Computed values

hexagonal Ti₁₀Ga₃As₃ [P6̄2m], neutral Ga(Ti) (next to 3 As, 3 Ga and 2 Ti), cell size N_atoms = 48 by r²SCAN+SOC → N(E) within ~0.4 eV of E_F 0.701 states/eV per atom
trigonal HfNbTe₄ [P3̄m1] by rVV10 → N(E) within ~0.4 eV of E_F 0.498 states/eV per atom
monoclinic NbAu₂Ag [Cm] by HSE12 → N(E) within ~0.4 eV of E_F 0.420 states/eV per atom
Zr3AlC2 MAX phase [P63/mmc], Zn substituting for Al, 1 in 6 by DFT (r2SCAN) → N(E) within ~0.4 eV of E_F 0.333 states/eV per atom
tetragonal TiTaSn₄ [I4/mcm], Hf(Ti), 1 of 4 replaced by DFT (r2SCAN) → N(E) within ~0.4 eV of E_F 0.549 states/eV per atom
orthorhombic iron tetraboride [Pnnm], Al(B) (6-fold site), 1 of 32 replaced by hybrid DFT (HSE06) → N(E) within ~0.4 eV of E_F 0.152 states/eV per atom
cubic VAl₁₂ [Im3̄], neutral Vac(Al), cell size N_atoms = 52 by DFT (r2SCAN) → N(E) within ~0.4 eV of E_F 0.412 states/eV per atom, spin polarization near E_F -17.56 %, largest atomic spin magnetic moment 1.743 μB
Zn2Ga [I4/mmm], Cd substituting for Ga, 1 in 9 by DFT (PBEsol) → N(E) within ~0.4 eV of E_F 0.256 states/eV per atom
KCu4S3 [P4/mmm], neutral S interstitial, 32-atom cell by r²SCAN+D3(BJ) → N(E) within ~0.4 eV of E_F 0.430 states/eV per atom
V3Al [P4/mmm], Ta substituting for V (9-fold site), 16.7% Ta by DFT (r2SCAN) → N(E) within ~0.4 eV of E_F 0.770 states/eV per atom
tetragonal Sr₂Ag₂NiO₂Se₂ [I4/mmm], neutral Srᵢ, cell size N_atoms = 36 by DFT (PBEsol) (remark: doubtful) → N(E) within ~0.4 eV of E_F 0.257 states/eV per atom, net spin magnetisation per cell 0.032 μB, largest atomic spin magnetic moment 0.576 μB, spin polarization near E_F -30.39 %
monoclinic Ta₂NbW₃ [C2/m] by DFT (r2SCAN) → N(E) within ~0.4 eV of E_F 0.711 states/eV per atom
trigonal TaMo₃S₇Te [P3m1], As(S) (site 1 of 7), 1 of 28 replaced by rVV10 → N(E) within ~0.4 eV of E_F 0.264 states/eV per atom
trigonal PdNi₂Ag₃In₉ [P3m1], neutral V(Ni) (next to 3 Ag and 8 In), cell size N_atoms = 45 by DFT (r2SCAN) → N(E) within ~0.4 eV of E_F 0.301 states/eV per atom
monoclinic Ge₄Si₁₁C [Pm], Ga(Si) (site 9 of 11), 1 of 22 replaced by DFT (r2SCAN) → N(E) within ~0.4 eV of E_F 0.123 states/eV per atom
monoclinic VPd₂NiGe₂ [P2₁/m] by DFT (r2SCAN) → N(E) within ~0.4 eV of E_F 0.589 states/eV per atom